Computed values

Task: estimate the r2SCAN+rVV10 result for Cs2NaBiBr6 [Fm-3m].
Answer: E_f -1.6 eV/atom

Task: estimate the PBE result for monoclinic ordered Ta0.5Nb0.5Se3 [P21/m, no. 11].
Answer: E_f -0.7 eV/atom

Q: What does a switching path (energies and Berry phases in r2SCAN) give for orthorhombic Nb2O7Ra2 [Cmc21, no. 36]?
A: The ideal switching field is 7.4 MV/cm.

Task: estimate the Boltzmann equation in PET-MAD, on a structure that the potential relaxed and DFT didn't result for AgCu3TiS4 [P-43m] (temperature: 300).
Answer: directionally averaged lattice contribution to the thermal conductivity at 300 K (MLFF + BTE) 0.89 W/(m K), lattice thermal conductivity along the most conductive direction at 300 K from the Boltzmann transport equation with a machine-learned potential 0.89 W/(m K), lowest principal lattice thermal conductivity (LTC) at 300 K from a phonon BTE calculation with a machine learning potential (MLP) 0.89 W/(m K), κL,max/κL,min at 300 K (MLIP, BTE) 1.00, orientation-averaged phonon thermal conductivity at 300 K excluding phonon-isotope scattering (BTE with MLIP force constants) 0.89 W/(m K) and MLIP-predicted mean relative line width of the phonon modes at 300 K from the Peierls-Boltzmann equation 4.8 %

Task: estimate the r2SCAN, from the optical spectrum result for orthorhombic ordered Mg0.75Zn0.25 [Cmcm, no. 63].
Answer: plasma frequency ωp of the free electrons 6.25 eV

Q: What does r2SCAN+rVV10 give for NdYSbTe3 [Pm]?
A: The atomic volume is 29 Å³ per atom.

Q: What does derived from a calculation of effective masses (r2SCAN on HSE06+D3's structure, without spin-orbit coupling) give for rhombohedral ordered In0.5Al0.5Te [R3m, no. 160]?
A: The contrast between the preferred directions of electrons and holes with the r2SCAN functional is 9.2.

Task: estimate the HSE06 result for tetragonal BK3N2 [P42/mnm, no. 136].
Answer: calculated Eg 2.5 eV

Task: estimate the LDA result for triclinic O5Sc2Zr [P-1, no. 2].
Answer: E_f -3.8 eV/atom

Task: estimate the r2SCAN+rVV10 result for Ga2Se2S [Imm2] (remark: without LO-TO splitting).
Answer: top zone-centre optical mode 390 cm-1

Q: What does r²SCAN give for Dy2O2Te [C2/c] (remark: 4f levels left out)?
A: The calculated smallest direct gap is 2.30 eV.

Task: estimate the an optimally tuned hybrid (PBE-based, with a spin-orbit correction) result for orthorhombic AlBrO [Pmmn, no. 59].
Answer: calculated difference between the minimum direct gap and the fundamental gap with the optimally tuned hybrid functional 0.21 eV

Q: What does phonons alone in r2SCAN, at 300 K give for tetragonal MgPd [P4/mmm, no. 123]?
A: The electron mean free path at 300 K is 29.4 nm.

Q: What does r²SCAN give for orthorhombic AlF4Na [Cmcm, no. 63]?
A: The net magnetic moment μ is 0.0 μB/atom.

Task: estimate the PBEsol result for tetragonal NiSi2SrZn [I-4m2, no. 119].
Answer: net magnetic moment μ 0.0 μB/atom

Q: What does r2SCAN+rVV10 give for Rb2NiBr6 [I4/mmm]?
A: The mass per unit volume is 4.48 g/cm³, the signed distance to the hull of all other phases (positive above) is 78 meV per atom and the cohesive energy (E_coh) is 2.80 eV/atom.

Q: What does r2SCAN+rVV10 give for orthorhombic CsSnBr3 [Pnma]?
A: The atomic volume is 38 Å³ per atom.

Q: What does the Bethe-Salpeter equation (on r2SCAN's bands) give for trigonal CF2Si [P3m1, no. 156]?
A: The Bethe-Salpeter binding energy Eb of the first singlet exciton is 0.883 eV, the energy offset ΔE of the lowest optically bright exciton from the lowest singlet state is 0.000 meV, the total oscillator strength f_tot of the first bright exciton is 0.60 per nm³, the f_osc (first bright exciton, optimal polarization) is 0.9 per nm³ and the energy of the lowest singlet exciton relative to the lowest triplet is 193.5 meV.

Task: estimate the r²SCAN result for monoclinic O4Rb4Th [C2/m, no. 12].
Answer: atomic volume 23 Å³ per atom

Task: estimate the r²SCAN result for BaPd2Ge2 [I4/mmm].
Answer: E_f -0.7 eV/atom

Q: What does PBEsol, quasi-harmonic to first order give for cubic AlIr2Zn [Fm-3m, no. 225]?
A: The mean linear thermal expansivity at 300 K calculated with the PBEsol functional is 8.2 ×10⁻⁶ K⁻¹, the PBEsol mean coefficient of linear thermal expansion (CLTE) between 300 and 1000 K is 8.7 ×10⁻⁶ K⁻¹, the PBEsol Grüneisen parameter γ at 300 K is 2.06 and the thermal pressure coefficient αK_T at 300 K (PBEsol) is 5.89 MPa/K.

Q: What does r2SCAN, from the optical spectrum give for LiBi2 [P4/mmm]?
A: The plasma frequency ωp of the free electrons is 9.65 eV.

Task: estimate the r²SCAN result for orthorhombic Al2CoY [Cmcm, no. 63].
Answer: vF (rms) 3.46 10⁵ m/s

Q: What does r2SCAN+D4 give for LaBiO2Cl2 [P4/nmm] (remark: without LO-TO splitting)?
A: The top zone-centre optical mode is 536 cm-1.

Task: estimate the r2SCAN+rVV10 result for ScOI [P4/nmm].
Answer: E_f -2.8 eV/atom

Q: What does r²SCAN give for ThS [Fm-3m]?
A: The net magnetic moment μ is 0.0 μB/atom.

Q: What does r²SCAN give for tetragonal In2NaPd [P4/mmm, no. 123]?
A: The atomic volume is 22 Å³ per atom.

Q: What does r²SCAN give for rhombohedral Li3Zn [R-3m, no. 166]?
A: The E_f is -0.1 eV/atom.

Task: estimate the r²SCAN result for Li4MgP2 [R3m].
Answer: atomic volume 15 Å³ per atom

Task: estimate the PBEsol result for a (1 1 1)-oriented surface of cubic CScTc3 [Pm-3m, no. 221].
Answer: specific surface energy 2.5 J m⁻²

Q: What does an independent-particle absorption spectrum (r2SCAN+rVV10, shifted to HSE06's gap) give for orthorhombic AuKS [Cmcm, no. 63]?
A: The Δn at 589 nm is 0.473, the real refractive index (589 nm) is 2.33 and the calculated absorption onset offset E_onset − Eg is 0.48 eV.

Task: estimate the rev-vdW-DF2 result for monoclinic NaHS·H2O [C2/m, no. 12].
Answer: E_f -0.9 eV/atom